First-principles data

Formula, System, Functional, Remark, Result
SiO₂ film on (112̄0)-oriented 4H-SiC, Si atom (bonded to 4 O at 1.61 to 1.62 Å; 3.6 Å from the defect's centre; 3.3 Å into the amorphous SiO2 from the interface) at interstitial C (charge 0; 4.7 Å into the amorphous SiO2 from the interface) in a stack, r2SCAN ΔSCF on HSE06 geometries, atoms' shifts narrowly missed their lab check; one small model of the interface; the frozen core made Si's shifts 12% too large in test molecules; includes this model's interface dipole, Si 2p BE shift (reference: mean peak position inside defect-free 4H-SiC) 2.55 eV
SiO₂/Si(110) system with nitrogen incorporation, Si atom (bonded to 3 O at 1.61 to 1.64 Å and 1 N at 1.74 Å; 4.3 Å into the amorphous SiO2 from the interface) in a stack, PBEsol ΔSCF on HSE06 geometries, atoms' shifts narrowly missed their lab check; one small model of the interface; the frozen core made Si's shifts 12% too large in test molecules; includes this model's interface dipole, Si 2p XPS peak shift towards higher binding energy from the average position inside the elemental silicon 3.36 eV; initial-state contribution to the Si 2p core-level shift relative to the mean line inside the Si 1.34 eV; total minus initial-state Si 2p core-level shift (both relative to the mean line inside the Si) 2.02 eV
SiO₂ on Si₀.₇₅Ge₀.₂₅(001) biaxially strained to the Si lattice constant, Si atom (bonded to 3 Si at 2.34 to 2.39 Å and 1 As at 2.42 Å; bonded to the added As; 2.0 Å into the Si0.75Ge0.25 from the interface) at a Si dangling bond (backed by three Si) with As in place of the Si (charge 0; 0.6 Å into the Si0.75Ge0.25 from the interface) in a stack, HSE06 ΔSCF, atoms' shifts narrowly missed their lab check; one small model of the interface; the alloy is an ordered stand-in; the frozen core made Si's shifts 12% too large in test molecules, Si 2p core-level shift relative to the same atom in the defect-free structure 0.27 eV
Si-I, "complex formed by Cu at an interstitial site and a substitutional Ga impurity, charge 0, atom: Si with 3 Si at 2.35 to 2.37 Å, 1 Ga at 2.44 Å and 1 Cu at 2.69 Å, 2.4 Å from the defect", PBEsol ΔSCF on r2SCAN geometries, such values missed their lab check; one k-point can split like atoms by about 0.3 eV; the frozen core may make Si's shifts 10 to 20% too large, Si 2p BE shift vs. pristine crystal -0.20 eV
La-doped HfO₂/SiO₂/Si(001), Si atom (bonded to 5 O at 1.61 to 1.82 Å; 0.3 Å into the amorphous HfO2 from the SiO2/HfO2 interface nearest the channel's lower face) in a stack, r2SCAN ΔSCF on HSE06 geometries, atoms' shifts narrowly missed their lab check; one small model of the interface; the frozen core made Si's shifts 12% too large in test molecules; includes this model's interface dipole, Si 2p XPS peak shift towards higher binding energy from the average position inside the elemental silicon 4.09 eV